When GdY2PdPt2In3 (space group Amm2, #38) is calculated with r²SCAN, the cell volume per atom is 21.8 Å^3/atom. When V2MoSiO6 (space group P1) is calculated with r2SCAN+U, the cell volume per atom is 10.0 Å^3/atom. When Gd3Cu2Ge4 (space group C2/m) is calculated with r²SCAN, the cell volume per atom is 20.1 Å^3/atom. We ran r²SCAN on LaGd3S6 (space group P21/m, #11) and found that its cell volume per atom is 24.7 Å^3/atom.